Calculated properties

orthorhombic GaAlIn2Sc8 [Imm2, No. 44] was studied in r²SCAN+SOC (remark: doubtful: it includes the strain energy of another functional's geometry), where its energy of mixing from Sc4InAl and Sc4InGa in the P-6m2 structure equals -2.507 meV/atom.